First-principles data

| Compound | System | Method | Remark | Quadrupole coupling C_Q of ¹⁷O [MHz] | Field-gradient asymmetry η |
|---|---|---|---|---|---|
| amorphous In-Ga mixed oxide with a molar In-to-Ga ratio of 3:1 | O atom (bonded to 2 In and 1 Ga at 1.83 to 2.17 Å), quenched, defect-free, sample ID 1 | r2SCAN | such values missed their lab check; a learned potential made the glass | 5.03 | 0.60 |